First-principles data

short-circuited NiSi2(111)/Al0.67Sc0.33N(0001)/NiSi2(111) capacitor with a wurtzite film and Si-terminated electrodes, 8 cation planes thick, ordered alloy with zigzag chains of the rarer cation, fluorite-type NiSi2 strained to fit the film, abrupt single-domain model, polarized from bottom to top, with one N vacancy in the outermost layer at the top interface, one per 83 Å², neutral cell, planes counted from the interface that the polarization points away from; r2SCAN+rVV10 (remark: not checked against measurements); layer-resolved out-of-plane cation–anion polar shift (cation layer 1) 0.46 Å; layer-resolved out-of-plane cation–anion polar shift (cation layer 2) 0.51 Å; layer-resolved out-of-plane cation–anion polar shift (cation layer 3) 0.49 Å; layer-resolved out-of-plane cation–anion polar shift (cation layer 4) 0.50 Å; layer-resolved out-of-plane cation–anion polar shift (cation layer 5) 0.50 Å; layer-resolved out-of-plane cation–anion polar shift (cation layer 6) 0.49 Å
shorted FeCAP made of (001)-oriented Pca21 Hf0.5Zr0.5O2 and (111)-oriented, tantalum-terminated TaN electrodes, 8 cation planes thick, ordered alloy, rock-salt TaN strained to fit the film, abrupt single-domain model, polarization counted from cubic fluorite, with 1/2 O added for each outermost cation at its top interface, polarized away from the top interface, planes counted from the interface that the polarization points away from; r2SCAN+rVV10 (remark: not checked against measurements; an electrode reconstructed); layer-resolved out-of-plane cation–anion polar shift (cation layer 1) 0.37 Å; layer-resolved out-of-plane cation–anion polar shift (cation layer 2) 0.32 Å; layer-resolved out-of-plane cation–anion polar shift (cation layer 3) 0.33 Å; layer-resolved out-of-plane cation–anion polar shift (cation layer 4) 0.33 Å; layer-resolved out-of-plane cation–anion polar shift (cation layer 5) 0.34 Å; layer-resolved out-of-plane cation–anion polar shift (cation layer 6) 0.34 Å